Simulation summary

At the r2SCAN+U level, VFeCs2Br6 (space group Fm-3m, #225) shows a net magnetization of 0.70 μB/atom.
According to DFT-r2SCAN, InNi2Sc2 (space group Cmmm, #65) has a net magnetization of 0.00 μB/atom.
According to r2SCAN+rVV10, BeHBr (space group P21/c) has a volume per atom of 17.6 Å3/atom.
According to r2SCAN+U, NiTeO3·H2O (space group Pmn21) has a density ρ of 4.10 g cm⁻³ and an energy relative to competing phases of 16 meV atom⁻¹.
According to r2SCAN0, InScF6 (space group I4/m, #87) has a theoretical minimum vertical gap between the valence and conduction bands of 9.79 eV, a density ρ of 3.48 g cm⁻³ and an energy relative to competing phases of 2 meV atom⁻¹.
At the DFT-r2SCAN level, FeK2GeTe4 (space group I-42m, #121) shows a net magnetization of 0.50 μB/atom.
At the HSEsol level, Cu2RbP (space group Fd-3m, #227) shows a theoretical minimum vertical gap between the valence and conduction bands of 2.30 eV, a density ρ of 3.35 g cm⁻³ and an energy relative to competing phases of 149 meV atom⁻¹.
According to r2SCAN+U, CoGeWO6 (space group P42nm, #102) has a formation enthalpy of -1.90 eV/atom.